DFT results

## In_W substitutional defect in amorphous W64B20N16, mean value over the sites sampled
r2SCAN results
remark: a learned potential made the glass
Bader charge on the In atom: 0.52 e
Bader atomic volume of In: 14.3 Å3
magnetic moment per In atom: 0 μ_B
distance from In to its nearest neighbor: 2.29 Å

## hexagonal tantalum nitride [No. 189], diffusion of interstitial In
r2SCAN results
Bader charge of In in the lowest-energy configuration: -0.58 e
magnetic moment of the indium atom in the minimum-energy configuration: 0.01 μ_B
ground-state relaxation volume: 26.2 Å3
shortest In-Ta distance in the lowest-energy state: 2.41 Å
shortest In-N distance in the lowest-energy state: 2.80 Å

## indium interstitial in amorphous La2O3, q = +1, mean over supercells
r2SCAN results
remark: a learned potential made the glass
Bader charge of In at the highest-energy point of the migration path: 0.68 e
M_tot at the migration TS: 0.0 μ_B
nearest-neighbor distance of In at the transition state of migration: 2.12 Å
strain energy of the glass at the transition state of migration: 1.14 eV

## germanium, Bi-In pair (BiGe–InGe), at the measured lattice, charge 0, atom: In with 3 Ge at 2.53 to 2.54 Å and 1 Bi at 2.81 Å, part of the defect
r2SCAN results
In Bader charge q (ground state): 0.37 e

## an extra In atom in densified amorphous SiO2, charge 0, mean over cells' lowest sites
r2SCAN results
remark: the glass is a bond-switching model
Bader charge on the In atom: 0.45 e
net magnetic moment (spin): 1 μ_B

## bare InP(110), surface In atom (bonded to 3 P, and to Si of the adsorbate; 0.2 Å below the adsorbate-free surface's top heavy atom) beside the adsorbed product of the step Si2Cl6 → SiCl3* + SiCl3* (SiCl3 = trichlorosilyl), coverage 0.68 per nm²
r2SCAN on r2SCAN+rVV10 geometries results
remark: the product may have lower forms
ground-state QTAIM charge of In: 0.82 e
final-state Bader charge of In, including the core-hole charge: 0.91 e

## beta-gallium oxide [No. 12], In-Zr pair (InGa–ZrGa), charge +1, on the Ga site with 6 O at 1.94 to 2.07 Å, atom: In with 6 O at 2.06 to 2.23 Å, part of the defect
r2SCAN results
In Bader charge q (ground state): 1.97 e

## bare InAs(110), surface In atom (bonded to 3 As, and to N of the adsorbate; 0.3 Å below the adsorbate-free surface's top heavy atom; one of 2 alike) beside the adsorbed product of the step N2H4 → NHNH2* + H* (N2H4 dissociates at a bond to H), coverage 0.64 per nm²
r2SCAN on r2SCAN+rVV10 geometries results
remark: the product may have lower forms
ground-state QTAIM charge of In: 1.00 e
final-state Bader charge of In, including the core-hole charge: 1.13 e
CLS_max − CLS_min for In 3d5/2 over like atoms (initial state): 0.15 eV

## Ru(0001), with a full layer of H in fcc hollows, In atom (in a molecule with no bond to the surface; bonded to 3 C) of intact adsorbed InMe3, coverage 0.99 per nm²
r2SCAN on r2SCAN+rVV10 geometries results
ground-state QTAIM charge of In: 1.17 e

## tetragonal TiAlN2 [No. 141], N-site In (InN), ordered alloy
r2SCAN results
Bader charge on In: -1.29 e
μ(In): 0 μ_B
relaxation volume ΔV_rel: 22.7 Å3
nearest In–Al separation: 2.32 Å
nearest In–Ti separation: 2.34 Å
nearest In–N separation: 2.91 Å

## bixbyite indium oxide [No. 206], W-Zn pair (WIn–ZnIn), charge state +2, at the In site coordinated by 6 O at 2.13–2.23 Å
r2SCAN results
atoms-in-molecules (AIM) charge of one indium atom 2.9 Å from the defect's center: 1.94 e
atoms-in-molecules (AIM) charge of one oxygen atom 3.0 Å from the defect's center: -1.21 e
atoms-in-molecules (AIM) charge of one indium atom 3.1 Å from the defect's center: 1.95 e
O Bader charge (mean of 2 atoms, 3.4 Å from defect centre): -1.26 e
atoms-in-molecules (AIM) charge of one indium atom 3.8 Å from the defect's center: 1.94 e
atoms-in-molecules (AIM) charge of one oxygen atom 3.9 Å from the defect's center: -1.27 e

## MoP [P-6m2], In migration by the vacancy mechanism, on P's site, paired with a vacancy of P
r2SCAN results
QB(In, TS) from Bader charge analysis: -0.02 e
In magnetic moment at the saddle point: 0 μ_B
V_rel (saddle point): 7.1 Å3
closest In-Mo contact in the saddle-point configuration: 2.47 Å
closest In-P contact in the saddle-point configuration: 2.47 Å

## hexagonal tantalum diboride [No. 191], Ta-site In (InTa)
r2SCAN results
Bader charge on In: 1.37 e
μ(In): 0 μ_B
relaxation volume ΔV_rel: 4.6 Å3
nearest In–B separation: 2.47 Å
nearest In–Ta separation: 3.09 Å

## cubic trimolybdenum silicide [No. 223], Si-site In (InSi)
r2SCAN results
Bader charge on In: -0.19 e
μ(In): 0 μ_B
relaxation volume ΔV_rel: 7.7 Å3
nearest In–Mo separation: 2.80 Å

## cubic nickel disilicide [No. 225], one excess In atom, in a Si site, the original Si pushed off it
r2SCAN results
Bader charge on In: 0.59 e
μ(In): 0 μ_B
relaxation volume ΔV_rel: 27.9 Å3
nearest In–Ni separation: 2.52 Å
nearest In–Si separation: 2.73 Å

## In_W substitutional defect in amorphous Ru46W28N26, mean value over the sites sampled
r2SCAN results
remark: a learned potential made the glass
Bader charge on the In atom: 0.89 e
Bader atomic volume of In: 14.5 Å3
magnetic moment per In atom: 0 μ_B
distance from In to its nearest neighbor: 2.24 Å

## NbAl3 [I4/mmm], In migration by the vacancy mechanism, on Al's site, paired with a vacancy of Al
r2SCAN results
QB(In, TS) from Bader charge analysis: -0.74 e
In magnetic moment at the saddle point: 0 μ_B
V_rel (saddle point): 5.2 Å3
closest In-Al contact in the saddle-point configuration: 2.75 Å
closest In-Nb contact in the saddle-point configuration: 2.88 Å